Computed values

transition-state theory on r2SCAN+rVV10 gives tetrakis(dimethylamido)hafnium adsorbed on a full inhibitor layer of (dimethylamino)trimethylsilane (bound by SiMe3(NMe2) → SiC4H12N* + CH3*; 0.9 per nm²) on amorphous Al₂O₃ with no terminating surface groups (1.11 nm² cell) (remark: not checked against measurements; one patch of a glass that a learned potential made; with estimated vibrations) an activation energy of non-dissociative desorption at 250 °C (Arrhenius) of 0.98 eV, a log10 of the prefactor of molecular desorption in s⁻¹ at 250 °C of 19.1, a base-10 logarithm of the rate constant for desorption of the intact molecule in s⁻¹ at 150 °C of 7.4, a base-10 logarithm of the rate constant for desorption of the intact molecule in s⁻¹ at 250 °C of 9.6 and a base-10 logarithm of the rate constant for desorption of the intact molecule in s⁻¹ at 350 °C of 11.1.
harmonic transition-state theory on r2SCAN+rVV10//rev-vdW-DF2 predicts that the surface dissociation step Ti(NH₃)I₂* + * → Ti(NH₂)I₂* + H* on N/Ti-terminated TiN(100) (remark: the same calculation in rev-vdW-DF2 missed its lab check on barriers) has a log10 of the rate constant of the forward reaction in s⁻¹ at 200 °C of 7.4, a log10 of the rate constant of the forward reaction in s⁻¹ at 300 °C of 8.2, a log10 of the rate constant of the forward reaction in s⁻¹ at 400 °C of 8.7 and a base-10 logarithm of the per-site reverse rate constant in s⁻¹ at 300 °C and unit coverages of 1.9.
r2SCAN predicts that a-In-Ga-Zn-O (In:Ga:Zn = 1:3:2) containing an H_i defect (charge -1, as a hydroxyl whose O is bonded to Zn at 1.91 Å, In at 2.10 Å, with the next O 1.69 Å from H) (remark: a learned potential made the glass; this method's wavenumbers just missed their lab check) has an O-H stretching frequency in the harmonic approximation of 3340 cm-1, a R_O-H of 0.981 angstrom and a QTAIM charge of H of 0.61 e.
CCSD(T)//PBE0-D3(BJ) predicts that the gas-phase reaction SiH3(tBu) → SiH4 + Me2C=CH2 (remark: not checked against measurements) has an enthalpy of activation at 298 K (one step) of 364.5 kJ/mol.